Q: What does DFT-PBE give for strontium rhodium boride (SrRh2B2) [I4/mmm]?
A: The magnetic moment is 0.0 μB per atom.

Task: estimate the DFT-PBEsol result for barium silver phosphide (BaAgP) [P-6m2].
Answer: magnetic moment 0.0 μB per atom

Q: What does DFT-PBE give for Li11Sn3 [Immm]?
A: The magnetic moment is 0.0 μB per atom.

Q: What does r2SCAN+rVV10 give for rubidium vanadium fluoride (RbVF3) [Pm-3m]?
A: The magnetic moment is 0.0 μB per atom.

Q: What does r2SCAN+U give for SrMoO3 [P-1]?
A: The magnetic moment is 0.0 μB per atom.

Task: estimate the DFT-PBE result for cesium tetrafluoromanganate(II) [P21/m].
Answer: magnetic moment 0.0 μB per atom

Q: What does DFT-r2SCAN give for potassium lithium telluride (KLiTe) [F-43m]?
A: The magnetic moment is 0.0 μB per atom.

Q: What does r2SCAN+rVV10 give for TlBiGe3Te5 [R3m]?
A: The magnetic moment is 0.0 μB per atom.

Q: What does DFT-r2SCAN give for Lu2Cd [P63/mmc]?
A: The magnetic moment is 0.0 μB per atom.

Task: estimate the DFT-PBE result for potassium manganese zirconium fluoride (KMnZrF7) [Cmcm].
Answer: magnetic moment 0.0 μB per atom

Task: estimate the DFT-r2SCAN result for sodium beryllium bromide (NaBeBr3) [C2].
Answer: magnetic moment 0.0 μB per atom

Q: What does r2SCAN+rVV10 give for caesium silver antimony iodide [P-3m1]?
A: The magnetic moment is 0.0 μB per atom.

Q: What does DFT-r2SCAN give for CsCl-type TmAu (remark: 4f moments left out)?
A: The magnetic moment is 0.0 μB per atom.

Task: estimate the DFT-PBEsol result for barium nickel sulfide (BaNiS2) [P4/nmm].
Answer: magnetic moment 0.0 μB per atom

Task: estimate the r2SCAN+U+rVV10 result for Ba2CoO3I [Pmc21].
Answer: magnetic moment 0.0 μB per atom

Task: estimate the DFT-r2SCAN result for Li2CrH4 [I4/mmm].
Answer: magnetic moment 0.6 μB per atom

Q: What does r2SCAN+rVV10 give for calcium dibromide [C2/c]?
A: The magnetic moment is 0.0 μB per atom.

Task: estimate the r2SCAN+rVV10 result for potassium titanium chloride (KTi3Cl6) [P-31m].
Answer: magnetic moment 0.0 μB per atom

Q: What does HSE06+D3 give for potassium copper gold oxide (K2CuAuO2) [Imm2]?
A: The magnetic moment is 0.0 μB per atom.

Q: What does r2SCAN+U give for VAsO4 [P21212]?
A: The magnetic moment is 0.0 μB per atom.

Task: estimate the DFT-r2SCAN result for zirconium zinc nitride (Zr3ZnN) [Cmcm].
Answer: magnetic moment 0.0 μB per atom

Q: What does DFT-PBE give for cesium magnesium antimonide (CsMgSb) [P4/nmm]?
A: The magnetic moment is 0.0 μB per atom.

Task: estimate the DFT-r2SCAN result for nickel manganese iodide (NiMnI2) [R3m] (remark: the magnetic order is undecided).
Answer: magnetic moment 0.0 μB per atom

Q: What does DFT-r2SCAN give for BaSc(BO3)(CO3) [P21/m]?
A: The magnetic moment is 0.0 μB per atom.

Q: What does DFT-PBEsol give for neptunium platinum silicide (Np2Pt3Si4) [Cmcm]?
A: The magnetic moment is 0.0 μB per atom.

Q: What does DFT-r2SCAN give for barium ruthenium silicide (BaRu2Si2) [P6222]?
A: The magnetic moment is 0.0 μB per atom.

Q: What does DFT-r2SCAN give for ZrV2O7 [P63/mmc]?
A: The magnetic moment is 0.0 μB per atom.

Task: estimate the DFT-PBE result for PrSiB3 [I-4m2] (remark: 4f moments left out).
Answer: magnetic moment 0.0 μB per atom

Q: What does DFT-r2SCAN give for calcium copper germanide (CaCu2Ge2) [I4/mmm]?
A: The magnetic moment is 0.0 μB per atom.

Task: estimate the DFT-r2SCAN result for cesium potassium ruthenium fluoride (Cs2KRuF6) [Fm-3m].
Answer: magnetic moment 0.1 μB per atom

Task: estimate the DFT-PBE result for Al2SiO4F2 [P21/m].
Answer: magnetic moment 0.0 μB per atom

Task: estimate the r2SCAN+U result for cobalt iron fluoride (CoFeF8) [P-1].
Answer: magnetic moment 0.0 μB per atom